Cs2Li2SeS in P-1; AM05 (remark: doubtful: it includes the strain energy of another functional's geometry); enthalpy of mixing ΔH_mix from the Cmcm end members CsLiSe and CsLiS 1.225 meV per atom
Cs4Li4Se3S in #8; r²SCAN (remark: doubtful: the cell and its end members may not have kept one structure); enthalpy of mixing ΔH_mix from the Cmcm end members CsLiSe and CsLiS 0.909 meV per atom